DFT results

Task: estimate the r²SCAN+rVV10 shifted to the HSE06 gap result for ammonium heptafluoroprotactinate in P2_1/c.
Answer: onset of direct absorption at 1 per μm 6.40 eV, calculated onset above band gap 0.09 eV, onset of direct absorption at 10 per μm 6.64 eV, direct absorption at 589 nm 0.00 per μm and efficiency of an ideal solar cell 0.5 μm thick by direct absorption 0.0 %

Task: estimate the r²SCAN+rVV10 shifted to the HSE06 gap result for CsTlCuCl6 in C2.
Answer: onset of direct absorption at 1 per μm 3.33 eV, calculated onset above band gap 0.39 eV, onset of direct absorption at 10 per μm 4.30 eV, direct absorption at 589 nm 0.00 per μm and efficiency of an ideal solar cell 0.5 μm thick by direct absorption 0.8 %

Task: estimate the r²SCAN shifted to the HSE06 gap result for inverse spinel magnesium orthostannate in Imma.
Answer: onset of direct absorption at 1 per μm 4.61 eV, calculated onset above band gap 0.14 eV, onset of direct absorption at 10 per μm 5.61 eV, direct absorption at 589 nm 0.00 per μm and efficiency of an ideal solar cell 0.5 μm thick by direct absorption 0.0 %

Q: What does r²SCAN shifted to the HSE06 gap give for zinc orthotellurate in C2/c?
A: The onset of direct absorption at 1 per μm is 3.81 eV, the calculated onset above band gap is 0.58 eV, the onset of direct absorption at 10 per μm is 4.54 eV, the direct absorption at 589 nm is 0.00 per μm and the efficiency of an ideal solar cell 0.5 μm thick by direct absorption is 0.4 %.

Task: estimate the r²SCAN+rVV10 shifted to the HSE06 gap result for KLiNpCl5 in C2/c.
Answer: onset of direct absorption at 1 per μm 3.89 eV, calculated onset above band gap 0.24 eV, onset of direct absorption at 10 per μm 5.23 eV, direct absorption at 589 nm 0.00 per μm and efficiency of an ideal solar cell 0.5 μm thick by direct absorption 0.2 %

Q: What does r²SCAN shifted to the HSE06 gap give for LiSr2TcH6 in P-3m1?
A: The onset of direct absorption at 1 per μm is 3.06 eV, the calculated onset above band gap is 0.28 eV, the onset of direct absorption at 10 per μm is 3.26 eV, the direct absorption at 589 nm is 0.00 per μm and the efficiency of an ideal solar cell 0.5 μm thick by direct absorption is 3.7 %.

Task: estimate the r²SCAN shifted to the HSE06 gap result for GdVO4 in I41/a.
Answer: onset of direct absorption at 1 per μm 4.61 eV, calculated onset above band gap 0.15 eV, onset of direct absorption at 10 per μm 4.83 eV, direct absorption at 589 nm 0.00 per μm and efficiency of an ideal solar cell 0.5 μm thick by direct absorption 0.0 %

Q: What does r²SCAN+rVV10 shifted to the HSE06 gap give for Be2CaRb2Se4 in C2/m?
A: The onset of direct absorption at 1 per μm is 3.75 eV, the calculated onset above band gap is 0.44 eV, the onset of direct absorption at 10 per μm is 4.51 eV, the direct absorption at 589 nm is 0.00 per μm and the efficiency of an ideal solar cell 0.5 μm thick by direct absorption is 0.8 %.

Q: What does r²SCAN+rVV10 shifted to the HSE06 gap give for Li3ZrCl7 in Cm?
A: The onset of direct absorption at 1 per μm is 4.74 eV, the calculated onset above band gap is 0.13 eV, the onset of direct absorption at 10 per μm is 5.26 eV, the direct absorption at 589 nm is 0.00 per μm and the efficiency of an ideal solar cell 0.5 μm thick by direct absorption is 0.0 %.

Task: estimate the r²SCAN+U shifted to the HSE06 gap result for O6Sr2UV in P2_1/c.
Answer: onset of direct absorption at 1 per μm 3.12 eV, calculated onset above band gap 0.13 eV, onset of direct absorption at 10 per μm 4.06 eV, direct absorption at 589 nm 0.00 per μm and efficiency of an ideal solar cell 0.5 μm thick by direct absorption 1.8 %

Q: What does r²SCAN shifted to the HSE06 gap give for alpha-samarium molybdate (remark: 4f levels left out)?
A: The onset of direct absorption at 1 per μm is 4.90 eV, the calculated onset above band gap is 0.12 eV, the onset of direct absorption at 10 per μm is 5.04 eV, the direct absorption at 589 nm is 0.00 per μm and the efficiency of an ideal solar cell 0.5 μm thick by direct absorption is 0.0 %.

Q: What does r²SCAN shifted to the HSE06 gap give for ordered Mg0.2Zn0.8S in P3m1?
A: The onset of direct absorption at 1 per μm is 3.52 eV, the calculated onset above band gap is 0.07 eV, the onset of direct absorption at 10 per μm is 4.79 eV, the direct absorption at 589 nm is 0.00 per μm and the efficiency of an ideal solar cell 0.5 μm thick by direct absorption is 1.2 %.

Task: estimate the r²SCAN+rVV10 shifted to the HSE06 gap result for AgBr8CsGa2 in P-3.
Answer: onset of direct absorption at 1 per μm 4.34 eV, calculated onset above band gap 0.57 eV, onset of direct absorption at 10 per μm 4.67 eV, direct absorption at 589 nm 0.00 per μm and efficiency of an ideal solar cell 0.5 μm thick by direct absorption 0.0 %

Task: estimate the r²SCAN shifted to the HSE06 gap result for strontium hafnate in Cmcm.
Answer: onset of direct absorption at 1 per μm 5.84 eV, calculated onset above band gap 0.23 eV, onset of direct absorption at 10 per μm 6.27 eV, direct absorption at 589 nm 0.00 per μm and efficiency of an ideal solar cell 0.5 μm thick by direct absorption 0.0 %

Task: estimate the r²SCAN+U shifted to the HSE06 gap result for AlVAsO6 in P42nm.
Answer: onset of direct absorption at 1 per μm 3.44 eV, calculated onset above band gap 0.42 eV, onset of direct absorption at 10 per μm 4.20 eV, direct absorption at 589 nm 0.00 per μm and efficiency of an ideal solar cell 0.5 μm thick by direct absorption 0.8 %

Q: What does r²SCAN shifted to the HSE06 gap give for Ba(BrO3)2·H2O in C2/c?
A: The onset of direct absorption at 1 per μm is 6.10 eV, the calculated onset above band gap is 0.08 eV, the onset of direct absorption at 10 per μm is 6.26 eV, the direct absorption at 589 nm is 0.00 per μm and the efficiency of an ideal solar cell 0.5 μm thick by direct absorption is 0.0 %.